Simulation summary

With r²SCAN, we obtain for In4La3Ca (P4/mmm, No. 123) a volume-normalised absorption cross-section of a small spherical particle in water over 400–700 nm of 18 μm²/μm³ and a volume-normalised absorption cross-section of a small spherical particle in water over 700–1350 nm of 4.7 μm²/μm³.
Calculations on Ga8Zn3Mg2 (C2/m, No. 12) with r²SCAN yield a mean Mg Bader volume of 7.1 Å^3, a mean Zn Bader volume of 17.9 Å^3 and a mean Ga Bader volume of 21.4 Å^3.